Calculated properties

According to r2SCAN+rVV10, Co_2 on bare Ge(100)-p(2×2) featuring buckled surface dimers, no passivation (most stable isomer identified, with any surface reaction) (remark: an atom lies within the surface; it reacts with the surface, and a lower structure may well be missing) has a cluster-projected net spin moment, Hirshfeld scheme of 0.2 μB.